## gaseous RuCl2(CO)2, name: dicarbonyldichlororuthenium
G0W0@ωB97X-D3(BJ)//ωB97X-D3(BJ) results
remark: not checked against measurements
electron binding energy of occupied level 7, numbered downward from the highest with degenerate levels taken together: 13.5 eV
electron binding energy of occupied level 8, numbered downward from the highest with degenerate levels taken together: 17.0 eV
electron binding energy of occupied level 9, numbered downward from the highest with degenerate levels taken together: 17.3 eV
electron binding energy of occupied level 10, numbered downward from the highest with degenerate levels taken together: 17.5 eV
electron binding energy of occupied level 11, numbered downward from the highest with degenerate levels taken together: 17.8 eV
electron binding energy of occupied level 12, numbered downward from the highest with degenerate levels taken together: 20.3 eV

## pristine Mo(110) slab, band of the umbrella of CH3 bonded to C (mixed with the antisymmetric deformation of CH3 bonded to C; the higher in wavenumber of 2 such; one mode per cell) at the reacting site after the step ZnEt2 → ZnEt* + Et*, 1.1 nm² per periodic cell
rev-vdW-DF2 results
remark: such values missed their lab check in r2SCAN+rVV10; the product may have lower forms
harmonic vibrational frequency: 1528 cm⁻¹

## (V_O + F) near the interface of amorphous SiO₂ with overlying monoclinic HfO₂(001), distance to interface 1 = 1.5 Å, in m-HfO₂
DFT (r2SCAN) results
remark: one site in one model; the same calculation in HSE06 missed its lab check
trap energy above the monoclinic HfO₂ valence band, +1/-1 transition: 4.09 eV

## amorphous In-Zn-O with In:Zn = 1:3, O atom (bonded to 3 In and 1 Zn at 1.97 to 2.36 Å), quenched structure 7, no defects
DFT (r2SCAN) results
remark: such values missed their lab check; a learned potential made the glass
C_Q (e²qQ/h) of ¹⁷O: 4.10 MHz
EFG asymmetry parameter η: 0.38